[optB88-vdW//rev-vdW-DF2] CHNH adsorbed on Ru(10-11) (remark: the same calculation in rev-vdW-DF2 missed its lab check): formation energy taking CH4(g), NH3(g) and H2(g) as reference states = 0.15 eV